Computed values

We ran DFT (r2SCAN) on an O atom (bonded to 2 In and 2 Zn; to 3 In and 1 Zn without the defect; 3.48 Å from the defect) at interstitial H (charge -1; as a hydroxyl; nearest metals Zn at 2.6 Å, Zn at 2.7 Å, Zn at 2.8 Å, In at 2.9 Å and In at 3.3 Å) in a-InGaZnO$_4$ model prepared by cooling at 270 K/ps (remark: such values missed their lab check; a learned potential made the glass; metals trap two of the electrons, and in HSE06 such forms are almost never as stable as charge +1; includes a lasting rearrangement of the glass) and found that its C_Q (e²qQ/h) of ¹⁷O is -2.50 MHz and its quadrupolar asymmetry is 0.33.